First-principles data

Compound & Symmetry & System & Method & Remark & Result \\
\hline
LaNiAs & I41md & on the lattice of LaPtAs & r²SCAN & - & average nearest-neighbor distance 2.725 Å; mean distance between the nickel site and the 3 closest atoms 2.488 Å \\
B3 In2 N2 Sb3 & Imm2 & - & HSE & - & V/N 17.8 A^3/atom \\
Ir1 Mn1 Nb1 Ru1 & F-43m & - & HSE12s & - & softest optical mode frequency at q = 0 (negative if unstable) 188.3 cm⁻¹ \\
Mo1 Nb2 Ti1 & C2/m & - & PET-MAD-S 1.6 (machine-learned potential) & - & softest optical mode frequency at q = 0 (negative if unstable) 114.7 cm⁻¹ \\
Ca1 Ge1 Se4 Tl2 & I-42m & - & BEEF-vdW & - & elastic stiffness constant C$_{44}$ 0.21 GPa \\
LaGaOS2 & Pbcm & - & BEEF-vdW & - & V/N 19.0 A^3/atom \\
Al5 As2 N1 P2 & R3m & - & HSEsol & - & calculated lowest direct bandgap 0.689 eV; hole eff. mass (directional harmonic avg.) 0.320 m0 \\
YClBr2 & C2/m & +2.25% biaxial strain in the (001) plane & HSE06+D3 & without LO-TO splitting & top zone-centre optical mode 257 cm⁻¹ \\
Au1 Cl1 Rb2 & P4/mmm & - & GGA-PBEsol & - & elastic stiffness constant C$_{13}$ 10.36 GPa; elastic stiffness constant C$_{33}$ 37.50 GPa; elastic stiffness constant C$_{44}$ 10.26 GPa; Poisson's ratio (Voigt–Reuss–Hill average) 0.251; polycrystalline P-wave velocity 2.444 km s⁻¹; shear sound speed (polycrystalline) 1.409 km s⁻¹ \\
HfScCu & P4/mmm & - & PET-OMat-S (machine-learned potential) & - & ΔE$_f$ -0.10 eV/atom \\
VRu2Si & Fm-3m & at 2.5 GPa & HSE & not the ground state; without LO-TO splitting & top zone-centre optical mode 303 cm⁻¹ \\
BaPdZn3 & I4mm & - & GGA-PBEsol & - & product of resistivity and electron mean free path along the c direction 17.95 10⁻¹⁶ Ω m² \\